Computed values

r2SCAN run on Co3NiSi4 (space group Pm), (10-1) surface finished: surface energy γ = 2.3 J m⁻²